Calculated properties

HgCd3STe3 in P3m1, on the lattice of HgZn3STe3 | DFT (r2SCAN) (remark: without LO-TO splitting) | ω$_{max}$(Γ): 316 cm^-1
TlGaO$_2$Cl$_2$ in C2/c | MACE-MPA-0+D3(BJ) (machine-learned potential) | formation enthalpy: -1.31 eV atom⁻¹
AcF$_2$I in P$\bar{3}$m1, -2.4% uniaxial strain along [1-100] | optB86b-vdW | average volume per atom: 23.7 A^3/atom
Ga$_3$NPSb in P3m1, at 4 GPa | DFT (PBEsol) | density of states N(E) averaged over approximately E$_F$ ± 0.2 eV: 0.205 states/eV per atom
FeAs$_2$O in Pmc2$_1$, -3.6% uniaxial strain along [100] | r²SCAN+D3(BJ) | longest O–neighbour distance in the first coordination sphere: 1.910 Å | ⟨ε$_⊥$⟩: 1.200 %
indium vanadate-V | DFT (r2SCAN) | lowest ω$_{opt}$(Γ) (< 0 if imaginary): 92.86 cm^-1
CaAuAl in P4/nmm | DFT-LDA | density of states N(E) averaged over approximately E$_F$ ± 0.2 eV: 0.515 states/eV per atom
AgInTe$_2$O$_8$ in C2/m, -1.5% biaxial strain in the (001) plane | PET-MAD-S 1.6 (machine-learned potential) | average volume per atom: 15.8 A^3/atom